Calculated properties

compound; system; method; remark; q_stable at E_F = E_V(monolayer WSe2) [e]; ground-state defect charge q with ε_F at the monolayer WSe2 conduction-band minimum [e]
a Se vacancy near the interface of amorphous HfO2 on monolayer WSe2; 1.6 Å into the monolayer WSe2 from interface 2, at a site bonded to 3 W; r2SCAN+rVV10; "one site in one model; shallow levels aren't counted"; 0.00; -1